Formula  Symmetry  Case  Theory  Remark  Result
tetragonal Co4PdAl5  P4/mmm  (110) face, 6.0 Å thin film  BEEF-vdW  -  near-Fermi-level density of states (DOS, window half-width ≈ 0.2 eV) 0.671 states/eV per atom; spin polarisation near the Fermi level -6.89 %; maximum spin magnetic moment on a single atom 0.598 Bohr magnetons
hexagonal CaCuAs  P-6m2  neutral vacant As site (VAs), relative to the pure elements, supercell of 24 atoms  MACE-MPA-0 (machine-learned potential)  -  defect formation energy 3.42 eV
rhombohedral Mg2ScWO6  R3  substitutional Li on the Mg site (LiMg) (site 2 of 2), 1-in-8 replacement  r2SCAN+D3(BJ)-ATM+SOC  doubtful: it includes the strain energy of another functional's geometry  substitutional energy -0.02 eV
Sc5Ga2N7  C2/m  (001) surface, 13.7 Å film  r²SCAN  -  surface formation energy 2.07 J/m2
rhombohedral Hf3ZrS8  R-3m  -  r2SCAN+D3(BJ)  -  theoretical electronic band gap 1.20 eV
In3Al2P3Sb2  Cm  (010) surface, 4.2 Å film  HSEsol  -  theoretical electronic band gap 2.30 eV
La8Ag6CuAu  I4/mmm  -  SOGGA  doubtful: it includes the strain energy of another functional's geometry  heat of formation -0.22 eV atom⁻¹
tetragonal BaCo6As4  I4/mmm  -  PBEsol  doubtful: it relaxed to a cell whose proportions differ from the given one's by over 8%  near-Fermi-level density of states (DOS, window half-width ≈ 0.4 eV) 0.683 states/eV per atom
hexagonal HfTiN2  P6_3/mmc  neutral native N interstitial (N_i), relative to the pure elements, supercell of 32 atoms  HSE06  doubtful: it includes the strain energy of another functional's geometry  defect formation energy 3.84 eV
LaCoGe2Si  Fmm2  -  r²SCAN  -  V/N 18.0 A^3/atom
cubic Ti3Cu2O  P4_132  (001) face, 6.6 Å thin film  r²SCAN  -  surface formation energy 2.19 J/m2
In4Ga3P6As  R3m  Ge substituting for P (site 1 of 6), 1 in 18  r²SCAN  doubtful: the moment doesn't fit the electron count, so bands are partly filled on this k-mesh  net spin magnetisation per cell 0.551 Bohr magnetons; maximum spin magnetic moment on a single atom 0.057 Bohr magnetons
monoclinic SrReO3  C2/m  (100) face, 12.3 Å thin film  HSEsol+SOC  -  theoretical min. direct gap 1.742 eV
Ba3MnSn2O9  P-3m1  Pb substituting for Sn, 1 in 4  HSE06  -  theoretical largest spacing between adjacent energy levels near the Fermi level 1.823 eV; theoretical occupied-unoccupied gap 1.823 eV; net spin magnetisation per cell 6 Bohr magnetons; maximum spin magnetic moment on a single atom 2.779 Bohr magnetons
tetragonal Rb2MnCl5Br  I4mm  neutral vacant Mn site (VMn), relative to the pure elements, supercell of 36 atoms  vdW-DF2  doubtful: it includes the strain energy of another functional's geometry  defect formation energy 5.92 eV
orthorhombic Al7As4Sb3  Imm2  neutral Al antisite on the Sb site (AlSb) (site 2 of 2), relative to the pure elements, supercell of 28 atoms  MACE-MPA-0 (machine-learned potential)  -  defect formation energy 1.65 eV